1. monolayer Cl-terminated Ge(111) (one Cl per top Ge atom) after uptake of a further 1.6 Cl atoms per nm², removal of one surface atom as GeCl2(g), cell area 1.25 nm²: RPBE//r²SCAN+rVV10 (remark: not checked against measurements; a rebuilt layer, which a real surface needn't reach; an upper bound) lowest-energy removal cost among the sites examined, any ligands taken off the surface -0.31 eV